- Nb₂La₅O₁₂ in C2/m: BEEF-vdW average DOS within approximately ±0.4 eV of the Fermi level 0.114 states/eV per atom
- pyrochlore Zr₂La₂O₇, Ti replacing Zr (Ti_Zr), 1 out of 8: HISS computed largest energy gap near the Fermi level 6.082 eV, computed highest occupied to lowest unoccupied eigenvalue gap 6.082 eV